DFT results

| Crystal | Symmetry | System | Functional | Remark | Result | experimental value |
|---|---|---|---|---|---|---|
| Ti3SnO8 | C2/m | +2.4% biaxial strain in the (001) plane, other dimensions held | PET-OMat-S (machine-learned potential) | - | energy relative to the unstrained cell 17.96 meV/atom; mean in-plane stress, positive in tension 10.24 GPa | - |
| ReSe2Te2W | #156 | - | DFT-LDA | doubtful: it includes the strain energy of another functional's geometry | energy of formation -0.12 eV/atom | - |
| LiFeO2 | C2/m | - | DFT (PBEsol) | - | largest spin moment on one atom 2.376 μB | LiFeO2 (tetragonal, I41/amd): ordered moment 4.5 μB (for Fe, 77 K) |
| KCdI3 | Pm-3m | - | PET-OMAD-S (machine-learned potential) | - | volume 40.3 Å³/atom | - |